Calculations on Hf2Au (space group I4/mmm) with r2SCAN meta-GGA yield a formation enthalpy of -0.46 eV per atom.
Calculations on Co₂Zn (space group No. 139) with r2SCAN meta-GGA yield a formation enthalpy of 0.01 eV per atom.
With r2SCAN meta-GGA, we obtain for InMgScZr (space group No. 47) a formation enthalpy of -0.30 eV per atom.
With r2SCAN meta-GGA, we obtain for Sc₅SiSn₃ (space group No. 193) a formation enthalpy of -0.77 eV per atom.
With r2SCAN meta-GGA, we obtain for Al₂IrRh (space group No. 225) a formation enthalpy of -1.11 eV per atom.
Calculations on strontium hexafluoroplumbate (space group No. 225) with r2SCAN meta-GGA yield a formation enthalpy of -2.90 eV per atom.
Calculations on CrK₃Pu₃S₈ (space group No. 166) with r²SCAN+rVV10 yield a formation enthalpy of -1.73 eV per atom.
Calculations on AsBa₂Li₂Sb (space group No. 187) with r²SCAN+rVV10 yield a formation enthalpy of -1.16 eV per atom.